Compound & Symmetry & Theory & Real part of the dielectric constant at a wavelength of 633 nm & ε″(633 nm) \\
\hline
Sr2Ga5Ge & Cmcm & r2SCAN meta-GGA & 4.1 & 27 \\
Hf2RuIr & P4/mmm & r2SCAN meta-GGA & 1.3 & 17 \\
ordered Mg0.5Zn0.5Ag3 & P4/mmm & r2SCAN meta-GGA & -17 & 2.3 \\
NdPt3 & Pm-3m & r2SCAN meta-GGA & 24 & 20 \\
Ti1 Zn3 & P63/mmc & r2SCAN meta-GGA & 1.4 & 15 \\
ordered Zr0.5Ti0.5B2 & P6/mmm & r2SCAN meta-GGA & 1.0 & 24 \\
Ge4 Pd1 & P4/nbm & r²SCAN+rVV10 & -12 & 31 \\
Cu4 P2 Rb1 & R-3m & r2SCAN meta-GGA & 9.2 & 6.7 \\
ordered Hf0.2Zr0.8C & I4/mmm & r2SCAN meta-GGA & 3.6 & 15 \\
La2Cu3AgGe4 & P-4m2 & r2SCAN meta-GGA & 1.7 & 19 \\
Pd12In3Bi & P4/mmm & r2SCAN meta-GGA & -7.8 & 27 \\
In2 Sc1 Te4 Y1 & P2/m & r²SCAN+rVV10 & 18 & 5.2 \\
Rh1 Sb1 & P63/mmc & r2SCAN meta-GGA & -4.8 & 13 \\
Al1 Au4 Cu2 Y1 & R-3m & r2SCAN meta-GGA & -14 & 11 \\
Cu2Au5In & I4/mmm & r2SCAN meta-GGA & -12 & 6.7 \\
TaNb3W4 & Pmmm & r2SCAN meta-GGA & -4.5 & 18 \\